Within r²SCAN+U, the lanthanum neptunium fluoride LaNpF$_6$ (space group Amm2) is found to have an on-site magnetic moment m_Np of 3.51 μB.

intermetallic Hf$_2$VCr$_3$ (space group R$\bar{3}$m) was studied in DFT (r2SCAN), where its on-site magnetic moment m_Hf equals 0.08 μB and its on-site magnetic moment m_V equals 0.70 μB.